DFT results

formula & space group & system & method & remark & result \\
\hline
zinc-blende Si$_{0.5}$Ge$_{0.5}$ & F-43m & iridium-on-silicon substitution (IrSi), an ordered alloy, charge -1, atom: Si with 4 Ge at 2.39 to 2.40 Å, 4.1 Å from the defect & r2SCAN ΔSCF & such values missed their lab check; metastable, as the same atoms form a lower defect; the ground state's spin is unsure; one k-point can split like atoms by about 0.3 eV; the frozen core may make Si's shifts 10 to 20% too large & Si 2p BE shift vs. pristine crystal -0.47 eV; initial-state contribution to the Si 2p core-level shift relative to the perfect crystal -0.43 eV; core-hole screening component of the silicon 2p XPS chemical shift vs. the defect-free crystal -0.04 eV \\
Cu2O & Pn-3m & N on O's site, net spin 1 μB at charge 0 and 0 μB at charge -1 & HSE06 & - & generalised configuration coordinate offset ΔQ between the 0 and -1 charge states 2.43 amu^½ Å; ΔR$_{max}$ between charge states 0 and -1 0.09 Å \\
melt-quenched amorphous InGaZnO$_4$ (quench rate 270 K/ps) & - & Ga atom (neighbours O at 1.78, 1.83 and 1.88 Å; H at 2.08 Å; nearest metal In at 2.72 Å; 2.08 Å from the defect) at an O vacancy holding one H (charge 0; as H on metal; the missing O was bonded to 2 In and 1 Ga; nearest metals In at 2.0 Å, In at 2.1 Å, Ga at 2.2 Å, Ga at 3.4 Å and In at 3.5 Å) & r²SCAN & a learned potential made the glass; the structure isn't a minimum in HSE06; this form is never the stable one in HSE06 & local s spin magnetization inside the PAW sphere 0.025 electrons; p-projected spin density integrated over the atomic PAW sphere 0.043 electrons; d contribution to the atomic spin moment inside the PAW sphere 0.016 electrons \\
splitting of surface-bound Co(CH$_2$CHCH$_2$)(CO)$_3$ into adsorbed Co(CH$_2$CHCH)(CO)$_3$ and one hydrogen adatom on the silicon-terminated (111) face of CoSi$_2$ precovered with 6.1 cobalt atoms per square nanometer & - & 1.49 nm² surface supercell & harmonic transition-state theory on r2SCAN+rVV10//rev-vdW-DF2 & the same calculation in rev-vdW-DF2 missed its lab check on clean surfaces' barriers; may include the slab's own magnetism; may be too fast, as any rise to the separated fragments isn't counted; further bonds break past the saddle & base-10 logarithm of the reactive sticking coefficient at 300 °C 0.0 \\
the reaction CH2CCHC* → CHCCHC* + H* on Al/Cu-terminated θ-CuAl2(101) & - & - & RPBE//rev-vdW-DF2 & the surface itself rearranges & barrier height from the adsorbed reactant to the transition state 1.68 eV \\
RuTi & Pm-3m & Cr migration by the vacancy mechanism, on Ti's site, paired with a vacancy of Ti, rich limits set by the pure elements or spontaneous vacancies, ignoring other compounds & RPBE on r2SCAN geometries & the same calculation in r2SCAN missed its lab check; an upper bound; diffusion in real samples may be far faster & diffusion activation energy at the equilibrium vacancy concentration under Ru-rich conditions 4.31 eV; diffusion activation energy at the equilibrium vacancy concentration under Ti-rich conditions 5.79 eV \\
interstitial H in amorphous In-Si-O with an In/Si atomic ratio of 14/1 & - & average over sites & HSE06 & a learned potential made the glass; not checked against measurements; some of its traps are shallow in r2SCAN, and may ionise in a larger cell & energy of a hydroxyl group with two neighbouring trapped electrons, referenced to the hydride (net charge -1) -0.47 eV \\
RhSi & Pnma & La migration by the vacancy mechanism, on Si's site, paired with a vacancy of Si, axes b < a < c & RPBE on r2SCAN geometries & the same calculation in r2SCAN missed its lab check; may not be converged with the cell's size & diffusion activation energy at constant vacancy concentration 0.11 eV \\
beta-Si$_3$N$_4$ & P6$_3$/m & iridium in an interstitial position ($\mathrm{Ir_{i}}$), charge +2, spin 1/2, about Ci symmetry, nucleus: Si with 4 N at 1.72 to 1.81 Å, 3.45 Å from the atom with the most spin, mean of 2 alike & PBEsol on HSE06 geometries & the isotropic part lacks core polarization & ²⁹Si a$_{iso}$ 1.38 MHz; ²⁹Si anisotropic HFCC A$_{aniso}$ (A∥ = A$_{iso}$ + 2A_aniso) -0.26 MHz \\
the reaction MoO2Br2* + Si* → MoO2Br* + SiBr* on Si-terminated Mo3Si(110) precovered with 17.7 Si per nm² & - & 1.35 nm² cell & RPBE//rev-vdW-DF2 & the surface itself rearranges; an adsorbed state may be short-lived; the layer rearranges into a higher form than its reference, and a lower one may exist; the search may have missed a lower arrangement of the layer; a lower path, on which other bonds change too, may exist; a lower minimum lies just before the saddle & activation energy relative to the separately adsorbed reactants 0.88 eV \\
w-GaN:Cr with Cr at 4.17% of cation sites & - & zero external stress, random alloy modelled by one Ga$_{46}$Cr$_2$N$_{48}$ SQS & r²SCAN & not checked against measurements; the gap is narrow, which makes responses unsure & static relative permittivity ε$_r$ normal to c at constant strain 10.10; static dielectric tensor component ε$_{33}$ at fixed strain 10.88 \\
the 180° domain wall on (11-20) in R3c LiNbO3 & - & the Y wall, at -2% biaxial strain across the polar axis & HSE06 on r2SCAN+rVV10 geometries & not checked against measurements & domain wall energy per unit area 186.6 mJ/m² \\
Ge dangling bond (backed by two Ge and one Si) with added F near the interface of SiO2 on relaxed Si0.25Ge0.75(001) & - & 0.5 Å deep in Si$_{0.25}$Ge$_{0.75}$, measured from interface 2 & r²SCAN & one site in one model; the site was built around H, so may be tight; a lower structure may be missing; not checked against measurements & dissociation energy for release of a free F atom, defect charge q = 0 in both initial and final states 4.97 eV; binding energy with respect to free atomic fluorine (positive if favorable) for a Fermi level at the Si$_{0.25}$Ge$_{0.75}$ valence band edge 4.77 eV; binding energy with respect to free atomic fluorine for a mid-gap Fermi level in Si$_{0.25}$Ge$_{0.75}$ (positive means favourable) 4.53 eV; energy released on binding a free F atom with the Fermi level at the bottom of the Si$_{0.25}$Ge$_{0.75}$ conduction band 4.29 eV \\
3C-SiC & F-43m & interstitial Cr, charge +1, 5 unpaired electrons, no free-carrier scattering, 1e20 defects/cm³ & HSE06 (partly with r2SCAN force constants) + T-matrix and Boltzmann transport & the same calculation in r2SCAN missed its lab check on dopants that give free carriers; the defect's scattering is probably a little low; leaves out scattering by the defect's spin or reorientation; may not be converged in the phonon mesh & phonon thermal conductivity at 200 K 331 W/(m·K); phonon thermal conductivity at 400 K 178 W/(m·K); phonon thermal conductivity at 600 K 127 W/(m·K) \\
OH-terminated α-cristobalite SiO$_2$(101) with 4.9 single Si-OH groups per nm² & - & band of the Si-O stretch of O bonded to Hf and Si (mixed with the Hf-O stretch of O bonded to Hf and Si; one mode per cell) at the reacting site after the step O-HfBr3* + H2O → O-HfBr2(OH)* + HBr (earlier: HfBr4 binds at O-H and loses Br as HBr), 1.6 nm² supercell & r2SCAN+rVV10 & the product may have lower forms & mean bond length ⟨r⟩ of the stretching bonds 1.610 Å; Cartesian interatomic force constant along the bond 25.6 eV/Å²; relative weight of the specified vibration in the band 54 % \\
zinc-blende InP & F-43m & Be on In's site next to S on P's site, charge 0, atom: Be with 3 P at 2.22 Å and 1 S at 2.36 Å, part of the defect & HSE06 ΔSCF on r2SCAN geometries & such values missed their lab check, which had only other elements; one k-point can split like atoms by about 0.3 eV & Be 1s core-level binding energy shift relative to substitutional Be on the In site in charge state -1 0.79 eV \\